## Fe$_2$TlS$_2$ (I4/mmm), (100) slab, 7.3 Å thick film
HSE06 results
remark: doubtful
electron work function: 4.4 eV

## K5HBr4 (I4/mmm), (110) surface, 13.0 Å film
optB88-vdW results
VBM depth below vacuum: 4.2 eV